Relaxed structures from a DFT study of the etch step (*Ge)SiH2F → *GeF + SiH2(g) (SiH2 leaving) on Ge(111), with one H on each top Ge atom

They can include metastable forms, forms that only their symmetry keeps from distorting, and reference structures, such as a clean host or a free molecule. Many lattices were held, and may come from another functional. Learned potentials proposed many of the starting structures, and made any amorphous part.

A slab (1 F, 54 Ge, 19 H and 1 Si atoms), relaxed in r2SCAN+rVV10 with the first 27 atoms held:
75
Lattice="11.9997 0 0 -5.9999 10.3921 0 0 0 25" pbc="T T F"
H 0 0 6
H 4 0 6
H 8 0 6
H -2 3.464 6
H 2 3.464 6
H 6 3.464 6
H -4 6.928 6
H 0 6.928 6
H 4 6.928 6
Ge 0 0 7.541
Ge 4 0 7.541
Ge 8 0 7.541
Ge -2 3.464 7.541
Ge 2 3.464 7.541
Ge 6 3.464 7.541
Ge -4 6.928 7.541
Ge 0 6.928 7.541
Ge 4 6.928 7.541
Ge 0 2.309 8.358
Ge 4 2.309 8.358
Ge 8 2.309 8.358
Ge -2 5.773 8.358
Ge 2 5.773 8.358
Ge 6 5.773 8.358
Ge -4 9.237 8.358
Ge 0 9.237 8.358
Ge 4 9.237 8.358
Ge -0.002 2.313 10.797
Ge 4.001 2.313 10.794
Ge 8.001 2.314 10.797
Ge -2 5.778 10.797
Ge 1.997 5.78 10.796
Ge 6.004 5.78 10.796
Ge -3.998 9.245 10.796
Ge -0.001 9.245 10.797
Ge 4 9.242 10.796
Ge 2.002 1.162 11.614
Ge 6.002 1.161 11.615
Ge 10 1.157 11.62
Ge 0 4.622 11.619
Ge 4.002 4.627 11.605
Ge 8.002 4.622 11.619
Ge -1.998 8.088 11.616
Ge 2 8.089 11.613
Ge 6.003 8.089 11.613
Ge 4.003 4.617 14.048
Ge 2.001 1.154 14.056
Ge 6.005 1.153 14.057
Ge 10.003 1.153 14.064
Ge 0.001 4.621 14.063
Ge 8.004 4.621 14.064
Ge -1.997 8.086 14.059
Ge 2.008 8.084 14.056
Ge 6 8.084 14.056
Ge 4.003 0.003 14.841
Ge -1.996 3.461 14.849
Ge 2.005 3.464 14.84
Ge 6.003 3.464 14.841
Ge -3.996 6.931 14.844
Ge 0.007 6.931 14.843
Ge -5.995 10.391 14.849
Ge 2.003 10.39 14.849
Ge 4.005 6.922 14.856
H 0.024 0.006 16.397
H 4.006 0.002 16.392
H 7.994 0.001 16.397
H -1.993 3.458 16.399
H 2.022 3.465 16.391
H 5.992 3.466 16.392
H -3.991 6.933 16.395
H 0.007 6.933 16.394
Si 4.016 7.009 17.229
F 4.077 8.559 17.652
H 5.204 6.34 17.814
H 2.783 6.434 17.82

A slab (1 F, 54 Ge, 19 H and 1 Si atoms), relaxed in r2SCAN+rVV10 with the first 27 atoms held:
75
Lattice="11.9997 0 0 -5.9999 10.3921 0 0 0 25" pbc="T T F"
H 0 0 6
H 4 0 6
H 8 0 6
H -2 3.464 6
H 2 3.464 6
H 6 3.464 6
H -4 6.928 6
H 0 6.928 6
H 4 6.928 6
Ge 0 0 7.541
Ge 4 0 7.541
Ge 8 0 7.541
Ge -2 3.464 7.541
Ge 2 3.464 7.541
Ge 6 3.464 7.541
Ge -4 6.928 7.541
Ge 0 6.928 7.541
Ge 4 6.928 7.541
Ge 0 2.309 8.358
Ge 4 2.309 8.358
Ge 8 2.309 8.358
Ge -2 5.773 8.358
Ge 2 5.773 8.358
Ge 6 5.773 8.358
Ge -4 9.237 8.358
Ge 0 9.237 8.358
Ge 4 9.237 8.358
Ge 0.006 2.268 10.801
Ge 8.001 2.267 10.802
Ge -1.998 5.721 10.812
Ge 1.966 5.794 10.758
Ge 6.038 5.798 10.758
Ge 4.003 9.197 10.786
Ge -3.939 9.272 10.787
Ge -0.05 9.263 10.787
Ge 4.008 2.448 10.908
Ge 1.943 8.093 11.547
Ge 6.069 8.099 11.546
Ge 10.005 1.102 11.613
Ge 0.024 4.568 11.626
Ge 7.982 4.568 11.627
Ge -1.996 8.032 11.619
Ge 2.034 1.174 11.65
Ge 5.98 1.165 11.652
Ge 4.003 4.887 11.736
Ge 4.008 6.225 13.962
Ge 2.06 7.809 13.959
Ge 5.955 7.806 13.954
Ge 1.971 0.949 14.087
Ge 6.043 0.948 14.092
Ge 10.009 1.004 14.054
Ge 0.041 4.465 14.077
Ge 7.977 4.463 14.079
Ge -1.995 7.94 14.062
Ge 10.011 3.318 14.838
Ge 0.022 6.778 14.825
Ge 7.991 6.776 14.824
Ge 2.077 10.124 14.823
Ge 5.941 10.12 14.823
Ge -1.993 10.233 14.862
Ge 1.868 3.172 15.125
Ge 6.15 3.172 15.128
Ge 4.008 4.359 15.517
H 10.02 3.342 16.388
H 0.069 6.838 16.374
H 7.946 6.837 16.373
H 2.073 10.12 16.373
H 5.951 10.119 16.373
H -1.994 10.246 16.413
H 1.327 2.922 16.562
H 6.69 2.925 16.565
F 4.016 6.997 17.371
Si 3.976 5.412 17.656
H 2.725 5.135 18.404
H 5.161 5.087 18.485
